Task: estimate the r2SCAN+rVV10 and r2SCAN result for Rb2CuTaS4 in Fddd.
Answer: centre of the most intense infrared absorption band 409 cm^-1, integrated intensity of the strongest infrared absorption band 464 km/mol, IR intensity summed over all modes 1100 km/mol and maximum polar LO phonon wavenumber 435 cm^-1

Task: estimate the r2SCAN+rVV10 and r2SCAN result for potassium thioantimonate in Cmc21, #36.
Answer: centre of the most intense infrared absorption band 198 cm^-1, integrated intensity of the strongest infrared absorption band 233 km/mol, IR intensity summed over all modes 1518 km/mol and maximum polar LO phonon wavenumber 388 cm^-1

Task: estimate the r²SCAN result for Ga3AlP4 in P-43m, #215.
Answer: centre of the most intense infrared absorption band 353 cm^-1, integrated intensity of the strongest infrared absorption band 1457 km/mol, IR intensity summed over all modes 2902 km/mol and maximum polar LO phonon wavenumber 457 cm^-1

Task: estimate the r2SCAN+rVV10 and r2SCAN result for fluorosulfuric acid in P212121, #19.
Answer: centre of the most intense infrared absorption band 2946 cm^-1, integrated intensity of the strongest infrared absorption band 2974 km/mol, IR intensity summed over all modes 5446 km/mol and maximum polar LO phonon wavenumber 3104 cm^-1

Task: estimate the r²SCAN result for α-lithium aluminate.
Answer: centre of the most intense infrared absorption band 475 cm^-1, integrated intensity of the strongest infrared absorption band 1681 km/mol, IR intensity summed over all modes 2713 km/mol and maximum polar LO phonon wavenumber 856 cm^-1

Q: What does r²SCAN give for MgBeS2 in Cm, #8?
A: The centre of the most intense infrared absorption band is 422 cm^-1, the integrated intensity of the strongest infrared absorption band is 582 km/mol, the IR intensity summed over all modes is 2124 km/mol and the maximum polar LO phonon wavenumber is 601 cm^-1.

Q: What does r2SCAN+U and HSE06 give for CoFeCrO4 in Imma, #74?
A: The centre of the most intense infrared absorption band is 541 cm^-1, the integrated intensity of the strongest infrared absorption band is 967 km/mol, the IR intensity summed over all modes is 4917 km/mol and the maximum polar LO phonon wavenumber is 721 cm^-1.

Q: What does r2SCAN+rVV10 and r2SCAN give for PdSeO3 in P21/m?
A: The centre of the most intense infrared absorption band is 707 cm^-1, the integrated intensity of the strongest infrared absorption band is 518 km/mol, the IR intensity summed over all modes is 2051 km/mol and the maximum polar LO phonon wavenumber is 806 cm^-1.

Task: estimate the r²SCAN result for cubic sodium thiophosphate.
Answer: centre of the most intense infrared absorption band 523 cm^-1, integrated intensity of the strongest infrared absorption band 1325 km/mol, IR intensity summed over all modes 2267 km/mol and maximum polar LO phonon wavenumber 557 cm^-1

Q: What does r²SCAN give for KTbP4O12 in P21, #4?
A: The centre of the most intense infrared absorption band is 900 cm^-1, the integrated intensity of the strongest infrared absorption band is 1397 km/mol, the IR intensity summed over all modes is 13187 km/mol and the maximum polar LO phonon wavenumber is 1337 cm^-1.

Task: estimate the r2SCAN and PBEsol+U result for CoGaCr4S8 in F-43m.
Answer: centre of the most intense infrared absorption band 331 cm^-1, integrated intensity of the strongest infrared absorption band 2184 km/mol, IR intensity summed over all modes 4049 km/mol and maximum polar LO phonon wavenumber 386 cm^-1

Q: What does r²SCAN give for TaIrGe in F-43m?
A: The centre of the most intense infrared absorption band is 208 cm^-1, the integrated intensity of the strongest infrared absorption band is 766 km/mol, the IR intensity summed over all modes is 971 km/mol and the maximum polar LO phonon wavenumber is 246 cm^-1.

Task: estimate the r2SCAN+rVV10 and r2SCAN result for KTbS2 in R-3m.
Answer: centre of the most intense infrared absorption band 184 cm^-1, integrated intensity of the strongest infrared absorption band 1118 km/mol, IR intensity summed over all modes 1421 km/mol and maximum polar LO phonon wavenumber 302 cm^-1

Q: What does r2SCAN+rVV10 and HSE06 give for K2MnSe2 in Ibam, #72?
A: The centre of the most intense infrared absorption band is 203 cm^-1, the integrated intensity of the strongest infrared absorption band is 179 km/mol, the IR intensity summed over all modes is 578 km/mol and the maximum polar LO phonon wavenumber is 244 cm^-1.

Task: estimate the r2SCAN+U and HSE06 result for FeVMoO7 in P-1, #2.
Answer: centre of the most intense infrared absorption band 690 cm^-1, integrated intensity of the strongest infrared absorption band 2532 km/mol, IR intensity summed over all modes 13030 km/mol and maximum polar LO phonon wavenumber 1043 cm^-1

Q: What does r²SCAN give for SrTaAsO6 in P312?
A: The centre of the most intense infrared absorption band is 473 cm^-1, the integrated intensity of the strongest infrared absorption band is 3460 km/mol, the IR intensity summed over all modes is 7421 km/mol and the maximum polar LO phonon wavenumber is 721 cm^-1.